DFT results

Calculations on Zr5Pt3 in P63/mcm with r2SCAN meta-GGA yield a volume of 19.9 Å³ per atom.
Calculations on Ag1 As1 Cu2 Se4(102) surface in I-42m, #121 with r²SCAN+rVV10 yield a surface energy of 0.43 J/m².